Calculations on the (10-2) surface of C6O2N4F6 (P21/c) with r2SCAN+rVV10 yield a γ_surf of 0.13 J/m^2. Calculations on the (111) face of tetragonal CaY2Ge4O12 (P4/nbm, #125) with r2SCAN+rVV10 (remark: perhaps lowered by a distortion) yield a γ_surf of 1.38 J/m^2. With perturbation theory (r2SCAN), we obtain for orthorhombic Li2PdO2 (Immm, #71) an ε_∞ used in AMSET of 4.9. Calculations on monoclinic Cu2CdSiTe2S2 (C2, #5) with AMSET without the carriers' screening of phonons (r2SCAN's bands fitted to HSE06's, with spin-orbit coupling) yield an AMSET-calculated electron mobility μ_e at 600 K of 181 cm²/Vs, a S (AMSET, n_e = 10¹⁹ cm⁻³, T = 600 K) of -183 μV/K, an electron mobility μ_e at 600 K along the second-highest-mobility axis (AMSET) of 188 cm²/Vs, a 1/τ_POP (electrons, pure crystal, 600 K) of 44.7 per ps, a relative contribution of polar optical phonons to electron scattering in the pure crystal at 600 K of 93 % and an AMSET n-type PF_best/PF_worst at 600 K and the optimal doping for the best axis of 1.3. With r2SCAN, we obtain for the (101) face of tetragonal Ag2MnGeS4 (I-4, #82) (remark: may be polar) a γ_surf of 0.49 J/m^2. With r2SCAN+rVV10, we obtain for tetragonal Zr4TaC4 (I4/m, #87) a ΔH_f of -0.89 eV atom⁻¹. With r2SCAN, we obtain for rhombohedral Sc2NiS (R-3m, #166) a maximum local magnetic moment of 0.15 Bohr magnetons, a spontaneous magnetization of 0.00 T, a modulus of the electron spin polarization P(E_F) of 0.00 % and a lowest energy among non-FM spin configurations, referenced to FM of -5 meV per magnetic atom. With r2SCAN, from the Fermi surface, we obtain for Ta5B6 (Cmmm) an average plasma frequency of 5.25 eV. With DD-r2SCANH with spin-orbit coupling, we obtain for beta-InSe (P63/mmc, #194) a smallest vertical gap relative to the band gap E_g, both from DD-r2SCANH of 0.00 eV. With AMSET without the carriers' screening of phonons (r2SCAN's bands fitted to HSE06's, with spin-orbit coupling), we obtain for spinel CdAl2S4 a fraction of hole scattering due to polar phonons in the pure crystal at 600 K of 87 %, a p-type power factor anisotropy at 600 K (AMSET, best-axis peak over worst-axis value at the same doping) of 1.0, a peak thermoelectric power factor (PF) for holes along the most favorable axis calculated with AMSET at 600 K of 17.9 μW/(cm K²), an electrical conductivity σ computed with AMSET for 10¹⁹ cm⁻³ hole doping at 600 K of 9 S/cm and an AMSET carrier mobility at a p-type doping level of 10¹⁹ cm⁻³ and T = 600 K of 5 cm²/Vs. With PBEsol, we obtain for ScTi3N4 (R-3m) a ΔH_f of -1.96 eV atom⁻¹. With r2SCAN, we obtain for MgNi3B (Pm-3m) a crystal density of 6.26 g/cm3, an energy relative to competing phases of 74 meV/atom, a cohesion energy of 4.60 eV atom⁻¹ and a DOS(E_F) of 0.63 per eV per atom.